Computed values

At the DFT-HSE06 level, BaWO3F2 (space group Ama2) shows an electronic part of the relative permittivity (εel) of 2.87, a min ω_opt(Γ) of 22 cm-1 and a highest phonon frequency at Γ with the non-analytical term correction of 990 cm-1.
At the DFT-r2SCAN level, Ge4Si5O18 (space group C2) shows an electronic part of the relative permittivity (εel) of 2.60, a min ω_opt(Γ) of 50 cm-1 and a highest phonon frequency at Γ with the non-analytical term correction of 1198 cm-1.
According to r²SCANh, silicon mononitride (space group Pbca) has an electronic part of the relative permittivity (εel) of 4.72, a min ω_opt(Γ) of 157 cm-1 and a highest phonon frequency at Γ with the non-analytical term correction of 1082 cm-1.
According to DFT-HSE06, BBO (space group R3c) has an electronic part of the relative permittivity (εel) of 2.58, a min ω_opt(Γ) of 48 cm-1 and a highest phonon frequency at Γ with the non-analytical term correction of 1565 cm-1.
At the DFT-r2SCAN level, KMgPO4·H2O (space group Pmn21) shows an electronic part of the relative permittivity (εel) of 2.43, a min ω_opt(Γ) of 83 cm-1, a highest phonon frequency at Γ with the non-analytical term correction of 3602 cm-1 and a mean infrared-active phonon frequency of 137 cm-1.
At the HSEsol level, aluminum antimonide shows an electronic part of the relative permittivity (εel) of 9.98, a min ω_opt(Γ) of 323 cm-1 and a highest phonon frequency at Γ with the non-analytical term correction of 343 cm-1. Experiment gives it an electronic permittivity of 10.24 (300 K).
According to DFT-r2SCAN, Li2Mg3Ge2Te6 (space group R-3m) has an electronic part of the relative permittivity (εel) of 11.49.
At the DFT-r2SCAN level, CsGeI3 (space group R3m) shows an electronic part of the relative permittivity (εel) of 6.74.
At the DFT-HSE06 level, Hg2Ta2O7 (space group Fd-3m) shows an electronic part of the relative permittivity (εel) of 5.44, a min ω_opt(Γ) of 43 cm-1 and a highest phonon frequency at Γ with the non-analytical term correction of 917 cm-1.
According to HSE06, on the structure from r²SCAN+U, Cu2Ti3O8 (space group C2/m) has an electronic part of the relative permittivity (εel) of 5.04.
According to B3LYP, Li5Al3B2Te10 (space group P1) has an electronic part of the relative permittivity (εel) of 5.13, a min ω_opt(Γ) of 32 cm-1 and a highest phonon frequency at Γ with the non-analytical term correction of 666 cm-1.
According to HSE06, on the structure from r²SCAN, NaRuO3 (space group Pnma) has an electronic part of the relative permittivity (εel) of 11.18.
According to HSEsol, CdAlSiAs3 (space group C2221) has an electronic part of the relative permittivity (εel) of 9.85, a min ω_opt(Γ) of 51 cm-1 and a highest phonon frequency at Γ with the non-analytical term correction of 429 cm-1.
According to DFT-HSE06, ZrTi3O8 (space group C222) has an electronic part of the relative permittivity (εel) of 4.89, a min ω_opt(Γ) of 53 cm-1 and a highest phonon frequency at Γ with the non-analytical term correction of 872 cm-1.
According to DFT-r2SCAN, La2BeO4 (space group Pnma) has an electronic part of the relative permittivity (εel) of 3.73, a min ω_opt(Γ) of 65 cm-1, a highest phonon frequency at Γ with the non-analytical term correction of 1038 cm-1 and a mean infrared-active phonon frequency of 202 cm-1.
According to DFT-HSE06, TiPo2O6 (space group Aea2) has an electronic part of the relative permittivity (εel) of 5.69, a min ω_opt(Γ) of 60 cm-1 and a highest phonon frequency at Γ with the non-analytical term correction of 783 cm-1.